Computed values

Calculations on a free-standing 0.72 nm thick (110) film of Al$_3$Sc (scandium trialuminide) in Pm$\bar{3}$m, No. 221 (5-layer slab, Al-terminated on both sides) with DFT-r2SCAN (remark: this method missed its lab check on elements' work functions) yield a workfunction ϕ of 4.15 eV.
With DFT-r2SCAN, we obtain for a free-standing 1.76 nm thick (111) film of Rh (metallic rhodium) in Fm$\bar{3}$m, No. 225 (8 atomic layers thick, top surface covered by an ordered nitrogen overlayer at 8 atoms nm⁻²) (remark: this method missed its lab check on elements' work functions; magnetic here, unlike the bulk, perhaps spuriously; the adsorbed layer is unstable against desorbing as molecules) an average work function of the top and bottom surfaces of 5.60 eV.
Calculations on atomic tantalum adsorbed as a layer on Si-terminated TaSi$_2$(10$\bar{1}$2) (cell cross-section 1.53 nm^2) with rev-vdW-DF2 (remark: the surface itself rearranges; lies above a mixture of thinner and denser layers in rev-vdW-DF2) yield an eΦ at an adsorbate coverage of 3.9 per nm² of 4.17 eV and a Bader net charge per adsorbed species (mean) at 3.9/nm² of 0.61 e.
With rev-vdW-DF2, we obtain for CN adsorbed on Ni-terminated δ-Ni$_2$Si(100) (axes b < a < c) (cell cross-section 1.05 nm^2) an eΦ at an adsorbate coverage of 1.0 per nm² of 5.44 eV, a Bader net charge per adsorbed species (mean) at 1.0/nm² of -0.62 e, an eΦ at an adsorbate coverage of 1.9 per nm² of 5.90 eV, a Bader net charge per adsorbed species (mean) at 1.9/nm² of -0.60 e, an eΦ at an adsorbate coverage of 2.9 per nm² of 6.12 eV and a Bader net charge per adsorbed species (mean) at 2.9/nm² of -0.58 e.
With r²SCAN+rVV10, we obtain for bare W(110) (1.48 nm² cell) a vacuum level relative to the Fermi level, E$_{vac}$ − E$_F$ of 4.99 eV.
Calculations on a free-standing 0.42 nm thick (110) film of TiAl in P4/mmm (indices of the four-atom cell, 3 atomic layers, both faces Al-terminated) with DFT-r2SCAN (remark: this method missed its lab check on elements' work functions) yield a workfunction ϕ of 4.42 eV.
Calculations on a free-standing 0.87 nm diameter [100] nanowire of PtAl in P213 (20 atoms per repeat, as Al10Pt10) with RPBE on rescaled r²SCAN geometries (remark: this method missed its lab check on elements' work functions) yield a workfunction ϕ of 4.53 eV.
With DFT-PBEsol, we obtain for a free-standing 0.4 nm thick (111) film of Co (cobalt) in Fm$\bar{3}$m, No. 225 (2-layer slab) (remark: this method missed its lab check on elements' work functions) a workfunction ϕ of 5.16 eV.
With PBEsol on rescaled r²SCAN geometries, we obtain for a free-standing 1.03 nm diameter [100] nanowire of Al (aluminum) in Fm$\bar{3}$m, No. 225 (21 atoms per unit cell) (remark: this method missed its lab check on elements' work functions) a workfunction ϕ of 4.16 eV.
With rev-vdW-DF2, we obtain for an adlayer of dmbd on Ru/Si-terminated CsCl-type RuSi(110) (1.7 nm² cell, dmbd: 2,3-dimethylbutadiene) an eΦ at an adsorbate coverage of 0.6 per nm² of 4.53 eV, a Bader net charge per adsorbed species (mean) at 0.6/nm² of -0.19 e, an eΦ at an adsorbate coverage of 1.2 per nm² of 4.12 eV, a Bader net charge per adsorbed species (mean) at 1.2/nm² of -0.24 e, an eΦ at an adsorbate coverage of 1.8 per nm² of 3.70 eV and a Bader net charge per adsorbed species (mean) at 1.8/nm² of -0.28 e.
With rev-vdW-DF2//r²SCAN+rVV10, we obtain for ruthenium (0001) surface, bare before adsorption, with 11.9 × 10¹⁴ N atoms/cm² adsorbed (0.76 nm^2 surface supercell) (remark: a rebuilt layer, which a real surface needn't reach; r2SCAN+rVV10 missed its lab check on level shifts) an electronic work function of 5.90 eV and a change in work function from the unmodified surface of 0.67 eV.
Calculations on a free-standing 0.51 nm thick (111) film of CoSi in P213 (8 atomic layers, unlike faces with the top one Co-terminated and cut 0.71 Å above the next Si layer) with DFT-r2SCAN (remark: this method missed its lab check on elements' work functions; magnetic here, unlike the bulk, perhaps spuriously) yield an average work function of the top and bottom surfaces of 4.85 eV.
Calculations on Hf grown pseudomorphically on W(100) (1 ML) with r²SCAN+rVV10 (remark: the slab's magnetism may be an artefact) yield an electronic work function (EWF) of 4.15 eV, a closest film–substrate contact to W, first film layer of 2.80 Å, a net atomic charge from Bader analysis, per first-layer atom of 0.83 e, a magnitude of the Hirshfeld spin moment per top-layer atom of 0.01 Bohr magnetons and a d-band center of the top layer relative to the Fermi level of 1.50 eV.
With r²SCAN+rVV10, we obtain for Au adatom on free-standing graphene with a divacancy having 4 edge C atoms substituted by N (adsorbed state, 70-atom supercell of the sheet) an E$_{vac}$ − E$_F$ on the atom's side of 3.60 eV.
Calculations on Mo(110) slab with a CH$_3$C adsorbate layer (cell cross-section 1.12 nm^2) with rev-vdW-DF2 yield an eΦ at an adsorbate coverage of 5.3 per nm² of 4.02 eV, a Bader net charge per adsorbed species (mean) at 5.3/nm² of -0.86 e, an eΦ at an adsorbate coverage of 7.1 per nm² of 4.06 eV, a Bader net charge per adsorbed species (mean) at 7.1/nm² of -0.85 e, an eΦ at an adsorbate coverage of 8.0 per nm² of 3.96 eV and a Bader net charge per adsorbed species (mean) at 8.0/nm² of -0.84 e.
Calculations on a free-standing 1.02 nm diameter [110] nanowire of NiSi$_2$ (nickel disilicide) in Fm$\bar{3}$m, No. 225 (24-atom Ni$_8$Si$_{16}$ repeat unit) with DFT-r2SCAN (remark: this method missed its lab check on elements' work functions) yield a workfunction ϕ of 4.82 eV.
With rev-vdW-DF2, we obtain for an adlayer of NH on Si/Ti-terminated Ti5Si3(0001) (1.44 nm² cell) an eΦ at an adsorbate coverage of 2.1 per nm² of 3.83 eV, an eΦ at an adsorbate coverage of 4.2 per nm² of 3.45 eV, an eΦ at an adsorbate coverage of 6.3 per nm² of 3.10 eV, an eΦ at an adsorbate coverage of 8.3 per nm² of 2.85 eV, a Bader net charge per adsorbed species (mean) at 8.3/nm² of -1.32 e and an eΦ at an adsorbate coverage of 10.4 per nm² of 2.58 eV.
With rev-vdW-DF2, we obtain for an adlayer of RuCp on Al-terminated RuAl(100) (cell cross-section 1.61 nm^2) (remark: a forced packing, past saturation) an eΦ at an adsorbate coverage of 5.0 per nm² of 4.08 eV and a Bader net charge per adsorbed species (mean) at 5.0/nm² of -1.30 e.
With r²SCAN+rVV10, we obtain for pseudomorphic Rh on W(110) (3 monolayers) an electronic work function (EWF) of 4.85 eV, a closest film–substrate contact to W, first film layer of 2.62 Å, a net atomic charge from Bader analysis, per first-layer atom of -0.34 e, a magnitude of the Hirshfeld spin moment per top-layer atom of 1.28 Bohr magnetons and a d-band center of the top layer relative to the Fermi level of -1.76 eV.
With rev-vdW-DF2, we obtain for a layer of Cl adatoms on the Mo/N-terminated β-Mo$_2$N(001) surface (cell cross-section 1.08 nm^2) (remark: a forced packing, past saturation) an eΦ at an adsorbate coverage of 12.0 per nm² of 5.96 eV and a Bader net charge per adsorbed species (mean) at 12.0/nm² of -0.40 e.
With rev-vdW-DF2, we obtain for a 1,3-cyclohexadiene overlayer on iridium(211) (1.82 nm² cell, chd: 1,3-cyclohexadiene) an eΦ at an adsorbate coverage of 0.5 per nm² of 4.92 eV, a Bader net charge per adsorbed species (mean) at 0.5/nm² of -0.01 e, an eΦ at an adsorbate coverage of 1.1 per nm² of 4.49 eV, a Bader net charge per adsorbed species (mean) at 1.1/nm² of -0.06 e, an eΦ at an adsorbate coverage of 1.6 per nm² of 4.19 eV and a Bader net charge per adsorbed species (mean) at 1.6/nm² of -0.10 e.
With rev-vdW-DF2, we obtain for an adlayer of atomic N on Si-terminated hexagonal MoSi2(10-11) (1.07 nm² cell) (remark: lies above a mixture of thinner and denser layers in rev-vdW-DF2) an eΦ at an adsorbate coverage of 3.7 per nm² of 5.09 eV and a Bader net charge per adsorbed species (mean) at 3.7/nm² of -1.98 e.
Calculations on a free-standing 1.29 nm thick (100) film of NiAl in Pm-3m (9 atomic layers, both faces Al-terminated, with 6.1 O atoms/nm² adsorbed in an ordered layer on the top face) with RPBE on rescaled r²SCAN geometries (remark: this method missed its lab check on elements' work functions) yield an average work function of the top and bottom surfaces of 4.59 eV.
With rev-vdW-DF2, we obtain for an adlayer of PtCp on Si-terminated PtSi(011) (axes b < a < c) (cell cross-section 1.58 nm^2) (remark: the surface itself rearranges) an eΦ at an adsorbate coverage of 3.8 per nm² of 4.51 eV, a Bader net charge per adsorbed species (mean) at 3.8/nm² of -0.89 e, an eΦ at an adsorbate coverage of 4.4 per nm² of 4.20 eV and a Bader net charge per adsorbed species (mean) at 4.4/nm² of -0.66 e.
Calculations on an adlayer of Cp on Si-terminated IrSi(011) (axes b < a < c) (cell cross-section 1.57 nm^2) with rev-vdW-DF2 yield an eΦ at an adsorbate coverage of 0.6 per nm² of 4.70 eV, a Bader net charge per adsorbed species (mean) at 0.6/nm² of -1.14 e, an eΦ at an adsorbate coverage of 1.3 per nm² of 4.55 eV, a Bader net charge per adsorbed species (mean) at 1.3/nm² of -1.17 e, an eΦ at an adsorbate coverage of 1.9 per nm² of 4.43 eV and a Bader net charge per adsorbed species (mean) at 1.9/nm² of -1.19 e.
Calculations on Cl-covered IrAl(110) surface with Al/Ir termination (atomic Cl adlayer) (cell cross-section 1.02 nm^2) with rev-vdW-DF2 yield an eΦ at an adsorbate coverage of 8.8 per nm² of 6.16 eV, a Bader net charge per adsorbed species (mean) at 8.8/nm² of -0.61 e, an eΦ at an adsorbate coverage of 11.7 per nm² of 5.79 eV and a Bader net charge per adsorbed species (mean) at 11.7/nm² of -0.55 e.
With rev-vdW-DF2, we obtain for an adlayer of CH3C on Cu(111) (0.9 nm² cell) an eΦ at an adsorbate coverage of 4.4 per nm² of 3.92 eV, a Bader net charge per adsorbed species (mean) at 4.4/nm² of -0.45 e, an eΦ at an adsorbate coverage of 5.5 per nm² of 3.71 eV, a Bader net charge per adsorbed species (mean) at 5.5/nm² of -0.44 e, an eΦ at an adsorbate coverage of 6.7 per nm² of 3.55 eV and a Bader net charge per adsorbed species (mean) at 6.7/nm² of -0.43 e.
Calculations on a layer of atomic bromine adsorbed on silicon-terminated C49-TiSi$_2$(021) (cell axes ordered a < c < b) (cell cross-section 1.36 nm^2) with rev-vdW-DF2 yield an eΦ at an adsorbate coverage of 7.4 per nm² of 5.34 eV and a Bader net charge per adsorbed species (mean) at 7.4/nm² of -0.58 e.
Calculations on a free-standing 0.47 nm diameter [001] nanowire of NiSi (nickel monosilicide) in Pnma, No. 62 (8-atom Ni$_4$Si$_4$ repeat unit) with RPBE on rescaled r²SCAN geometries (remark: this method missed its lab check on elements' work functions) yield a workfunction ϕ of 4.52 eV.
With DFT-r2SCAN, we obtain for a free-standing 1.14 nm thick (110) film of WSi$_2$ (tungsten disilicide) in I4/mmm, No. 139 (5-layer slab) (remark: this method missed its lab check on elements' work functions) a workfunction ϕ of 4.25 eV.
Calculations on a layer of Br* adatoms on Si-terminated HfSi(210) (axis convention b < c < a) (cell cross-section 1.07 nm^2) with rev-vdW-DF2 (remark: at best metastable in rev-vdW-DF2; may be far too high, as forms that rebuild the surface were set aside) yield an eΦ at an adsorbate coverage of 11.2 per nm² of 5.73 eV and a Bader net charge per adsorbed species (mean) at 11.2/nm² of -0.45 e.
Calculations on a free-standing 4.97 nm thick (0001) film of Os (osmium) in P6$_3$/mmc, No. 194 (23-layer slab) with RPBE on rescaled r²SCAN geometries (remark: this method missed its lab check on elements' work functions) yield a workfunction ϕ of 5.15 eV.